{"compound": "complex of one oxygen vacancy and 2 hydrogen atoms near the a-HfO2/a-Al2O3 interface", "system": "0.1 angstroms inside the Al2O3 (amorphous) from interface 1", "method": "TASK", "remark": "one site in one model; a nearby site is lower; a lower state of another sort isn't counted; the same calculation in HSE06 missed its lab check", "transition level above valence band of amorphous HfO2 (+2/0) [eV]": 2.93}
{"compound": "complex of one oxygen vacancy and 2 hydrogen atoms near the a-HfO2/a-SiO2 interface", "system": "5.5 angstroms inside the HfO2 (amorphous) from interface 1", "method": "HISS", "remark": "one site in one model; a metastable level in HSE06; the same calculation in HSE06 missed its lab check", "transition level above valence band of amorphous HfO2 (+2/+1) [eV]": 5.58, "transition level above valence band of amorphous HfO2 (+1/0) [eV]": 2.94}
{"compound": "As substituting for Ga near the interface of HfO2 on GaAs(110)", "system": "IF 2, lower (110) GaAs face against HfO2, depth 1.1 Å in GaAs, NN: 3 As, 1 O", "method": "hybrid DFT (HSE06)", "remark": "one site in one model; one charge is only metastable; includes a wider rearrangement of the stack; the defect moves or rebonds away from this site; not converged with the cell's size; this method missed its lab check", "transition level above valence band of amorphous HfO2 (-2/-4) [eV]": 4.57, "transition level below conduction band of amorphous HfO2 (-2/-4) [eV]": 0.99, "transition level above valence band of GaAs (-3/-4) [eV]": 1.45, "transition level below conduction band of GaAs (-3/-4) [eV]": -0.20, "transition level above valence band of amorphous HfO2 (-3/-4) [eV]": 4.56, "transition level below conduction band of amorphous HfO2 (-3/-4) [eV]": 0.99}
{"compound": "N_O near the a-HfO2/a-In3GaZn2O8 interface", "system": "mixed In/Zn coordination (3 In, 1 Zn), 2.6 Å inside a-In3GaZn2O8 from interface 1", "method": "hybrid DFT (HSE06)", "remark": "one site in one model; a metastable level; the glass itself may hold the carrier; includes a wider rearrangement of the stack; this method missed its lab check", "transition level above valence band of amorphous HfO2 (+1/0) [eV]": 2.15, "transition level below conduction band of amorphous HfO2 (+1/0) [eV]": 3.41}